First-principles data

crystal; symmetry; system; method; mean outward shift of the defect site's first shell of neighbours [Å]; largest shift of a host atom [Å]
Ga₂AlP₃; P3m1; neutral Ga vacancy (site 3 of 4), 48-atom host supercell; DFT (PBEsol); -0.140; 0.190
Ti₂AlC MAX phase; P6₃/mmc; neutral Al-on-C antisite, 32-atom host supercell; DFT (PBE); 0.255; 0.256
FeCo2Ni; P3m1; neutral Ni vacancy, 36-atom cell; r2SCAN meta-GGA; -0.021; 0.048
SnGeSiN₄; Pm; neutral Si-on-Sn antisite (site 1 of 2), 28-atom host supercell; DFT (PBEsol); -0.268; 0.441
Ti4Si3Ge; Fmmm; neutral Ge vacancy, 32-atom cell; DFT (PBE); -0.055; 0.102
chalcopyrite ZnGeAs₂; -; neutral As-on-Ge antisite, 32-atom host supercell; DFT (PBEsol); 0.071; 0.072
InGa₂Al₂As₅; Imm2; neutral Ga vacancy (site 2 of 2), 30-atom host supercell; DFT-LDA; -0.251; 0.284
LaFeSi; P4/nmm; neutral La vacancy, 24-atom host supercell; r2SCAN meta-GGA; -0.014; 0.054
A15 Mo₃Al; Pm3̄n; neutral Mo-on-Al antisite, 32-atom host supercell; DFT (PBE); 0.012; 0.020
Ti₅C₂N₃; C2/m; neutral C vacancy, 30-atom host supercell; DFT (PBEsol); 0.103; 0.109
In₃GaSe₄; P3m1; neutral Ga vacancy, 32-atom host supercell; PBE+D3(BJ); -0.538; 1.181
CdZn₃S₄; P3m1; neutral Cd vacancy, 32-atom host supercell; DFT (PBEsol); -0.210; 0.250
HfZrSi₂O₈; I4̄; neutral Si vacancy (site 1 of 2), 24-atom host supercell; DFT (PBE); 0.211; 0.222
HfSn₃O₈; Pmmm; neutral Sn vacancy (site 1 of 3), 24-atom host supercell; DFT (PBE); 0.125; 0.132
Li₂TaNbO₆; R3; neutral Nb vacancy, 40-atom host supercell; DFT (PBEsol); 0.314; 0.516
SnGe₂; P3m1; neutral Ge vacancy (next to 1 Ge and 3 Sn), 24-atom host supercell; DFT (PBE); -0.258; 0.289
TiMoS₂Se₂; P3m1; neutral Se-on-S antisite (site 4 of 4), 36-atom host supercell; PBE+D3(BJ); 0.051; 0.058
FePtNi6; P4/mmm; neutral Fe vacancy, 32-atom cell; DFT (PBE); -0.022; 0.034
paraelectric SbSI; -; neutral S vacancy, 24-atom host supercell; r2SCAN+D3(BJ); -0.127; 0.487
half-Heusler ScPtSb; F4̄3m; neutral Pt vacancy, 24-atom host supercell; r2SCAN meta-GGA; -0.074; 0.119
BiPd; P6₃/mmc; neutral Pd vacancy, 32-atom host supercell; r2SCAN meta-GGA; -0.045; 0.068
Ga4P2SbAs; I-4; neutral Ga-on-As antisite, 40-atom cell; r2SCAN meta-GGA; -0.010; 0.154
TiSi₄C₅; R3m; neutral Si vacancy (site 1 of 4), 40-atom host supercell; r2SCAN meta-GGA; 0.301; 0.379
Nb₂GaC MAX phase; -; neutral Ga-on-Nb antisite, 32-atom host supercell; DFT (PBEsol); -0.020; 0.046
Cu3N; Pm-3m; neutral N vacancy, 32-atom cell; DFT (PBEsol); -0.107; 0.107
TiSnS₃Se; P3m1; neutral Se-on-Sn antisite, 24-atom host supercell; r2SCAN+D3(BJ); -0.016; 0.049
ScGa₃Al₂N₆; P3m1; neutral Al vacancy (site 2 of 2), 36-atom host supercell; DFT-LDA; 0.275; 0.329
Ta₃WN₄; P6̄m2; neutral Ta-on-W antisite, 32-atom host supercell; r2SCAN meta-GGA; 0.002; 0.016
Ge₃Si₇; R3m; neutral Si-on-Ge antisite (site 3 of 3), 30-atom host supercell; DFT (PBE); -0.040; 0.042
MoWSe4; P-6m2; neutral W vacancy, 24-atom cell; PBE+D3(BJ); -0.036; 0.053
In₆P₃As₂Sb; P1; neutral P-on-As antisite (site 2 of 2), 24-atom host supercell; DFT (PBEsol); -0.056; 0.072
α-LiH₂N; -; neutral Li vacancy (14-fold site), 32-atom host supercell; DFT (PBEsol); -0.111; 0.501